{"formula": "Mo5Ni3P4", "sg": "Pm", "xc": "r2SCAN", "cell volume per atom [Å³/atom]": 12.8}
{"formula": "CeRu2P2", "sg": "I4/mmm", "xc": "r2SCAN", "remark": "the magnetic order is undecided", "maximum on-site magnetic moment [μ_B]": 0.71, "saturation magnetisation μ_0M_s [T]": 0.09, "absolute spin polarisation at the Fermi level [%]": 30, "energy advantage of parallel spin alignment over the best alternative arrangement [meV per magnetic atom]": 1.7}